| crystal | method | remark | result |
|---|---|---|---|
| crystalline AgTi/HfO2, with 2 interfacial O atoms per nm² | r2SCAN | a learned potential made the glass | vacuum work function of the separated metal slab 4.109 eV; unrelaxed work of separation 3.540 J/m² |
| crystalline Ti3TaN4/HfSiO4, with 4.5 interfacial O atoms per nm² | r2SCAN | a learned potential made the glass | vacuum work function of the separated metal slab 5.723 eV |
| crystalline Cu3Pt/HfO2, with 2 interfacial O atoms per nm² | r2SCAN | a learned potential made the glass | vacuum work function of the separated metal slab 5.729 eV; unrelaxed work of separation 1.778 J/m² |
| crystalline Au3Ta/HfO2, with 7 interfacial O atoms per nm² | r2SCAN | a learned potential made the glass | vacuum work function of the separated metal slab 5.752 eV; unrelaxed work of separation 3.890 J/m² |
| crystalline W3TiN4 on amorphous HfSiO4 with 2 O/nm² between them | r2SCAN | a learned potential made the glass | vacuum work function of the separated metal slab 4.549 eV; unrelaxed work of separation 2.074 J/m² |
| largely disordered Zr3Pt on amorphous Al2O3 with 4.5 O/nm² between them | r2SCAN | a learned potential made the glass | vacuum work function of the separated metal slab 3.566 eV |
| crystalline Ti3ZrN4/HfSiO4, with 4.5 interfacial O atoms per nm² | r2SCAN | a learned potential made the glass | vacuum work function of the separated metal slab 5.156 eV |
| largely disordered OsTl/HfO2, with 7 interfacial O atoms per nm² | r2SCAN | a learned potential made the glass | vacuum work function of the separated metal slab 4.429 eV |
| crystalline Nb3TiN4/HfO2, with 2 interfacial O atoms per nm² | r2SCAN | a learned potential made the glass | vacuum work function of the separated metal slab 5.132 eV; unrelaxed work of separation 4.065 J/m² |
| largely disordered CuHf/ZrO2, with 2 interfacial O atoms per nm² | r2SCAN | a learned potential made the glass | vacuum work function of the separated metal slab 3.848 eV; unrelaxed work of separation 4.159 J/m² |
| crystalline CdW/ZrO2, with 7 interfacial O atoms per nm² | r2SCAN | a learned potential made the glass | vacuum work function of the separated metal slab 5.125 eV; unrelaxed work of separation 2.289 J/m² |
| crystalline Nb3TiN4 on amorphous Al2O3 with 2 O/nm² between them | r2SCAN | a learned potential made the glass | vacuum work function of the separated metal slab 4.966 eV; unrelaxed work of separation 3.213 J/m² |
| crystalline Zr3Lu/Al2O3, with 2 interfacial O atoms per nm² | r2SCAN | a learned potential made the glass | vacuum work function of the separated metal slab 3.395 eV; unrelaxed work of separation 4.252 J/m² |
| largely disordered Ba3Zr/ZrO2, with 7 interfacial O atoms per nm² | r2SCAN | a learned potential made the glass | vacuum work function of the separated metal slab 2.651 eV |
| crystalline MoWN2/HfSiO4, with 2 interfacial O atoms per nm² | r2SCAN | a learned potential made the glass | vacuum work function of the separated metal slab 4.891 eV; unrelaxed work of separation 1.625 J/m² |
| crystalline Ta3MoN4 on amorphous HfO2 with 4.5 O/nm² between them | r2SCAN | a learned potential made the glass | vacuum work function of the separated metal slab 6.332 eV |
| crystalline CrOs on amorphous HfO2 with 2 O/nm² between them | r2SCAN | a learned potential made the glass | vacuum work function of the separated metal slab 5.346 eV; unrelaxed work of separation 2.624 J/m² |
| largely disordered Y3Ir on amorphous Al2O3 | r2SCAN | a learned potential made the glass | vacuum work function of the separated metal slab 2.926 eV; unrelaxed work of separation 3.588 J/m² |
| crystalline PtW on amorphous Al2O3 with 4.5 O/nm² between them | r2SCAN | a learned potential made the glass | vacuum work function of the separated metal slab 5.760 eV; unrelaxed work of separation 1.982 J/m² |
| largely disordered Ru3Ba/HfO2 | r2SCAN | a learned potential made the glass | vacuum work function of the separated metal slab 2.573 eV; unrelaxed work of separation 2.738 J/m² |
| CoMg/ZrO2 | r2SCAN | a learned potential made the glass | vacuum work function of the separated metal slab 3.461 eV; unrelaxed work of separation 2.030 J/m² |
| crystalline MoTi/HfO2, with 2 interfacial O atoms per nm² | r2SCAN | a learned potential made the glass | vacuum work function of the separated metal slab 4.612 eV; unrelaxed work of separation 3.554 J/m² |
| largely disordered Cd on amorphous Al2O3 with 4.5 O/nm² between them | r2SCAN | a learned potential made the glass | vacuum work function of the separated metal slab 4.785 eV |
| largely disordered CrTl on amorphous Al2O3 with 7 O/nm² between them | r2SCAN | a learned potential made the glass | vacuum work function of the separated metal slab 3.947 eV |
| largely disordered Y3Pd on amorphous ZrO2 with 7 O/nm² between them | r2SCAN | a learned potential made the glass | vacuum work function of the separated metal slab 3.158 eV |
| crystalline TiZrC2/Al2O3, with 7 interfacial O atoms per nm² | r2SCAN | a learned potential made the glass | vacuum work function of the separated metal slab 4.716 eV |
| RuZr on amorphous Al2O3 | r2SCAN | a learned potential made the glass | vacuum work function of the separated metal slab 3.331 eV; unrelaxed work of separation 2.878 J/m² |
| La3Nb/ZrO2 | r2SCAN | a learned potential made the glass | vacuum work function of the separated metal slab 2.811 eV |
| In3Tc on amorphous HfO2 | r2SCAN | a learned potential made the glass | vacuum work function of the separated metal slab 4.103 eV; unrelaxed work of separation 0.519 J/m² |
| Rh3Fe on amorphous Al2O3 | r2SCAN | a learned potential made the glass | vacuum work function of the separated metal slab 4.727 eV; unrelaxed work of separation 1.412 J/m² |
| crystalline Pd3Ir/Al2O3, with 4.5 interfacial O atoms per nm² | r2SCAN | a learned potential made the glass | vacuum work function of the separated metal slab 6.024 eV; unrelaxed work of separation 1.542 J/m² |
| crystalline NbTi on amorphous Al2O3 | r2SCAN | a learned potential made the glass | vacuum work function of the separated metal slab 4.306 eV; unrelaxed work of separation 3.796 J/m² |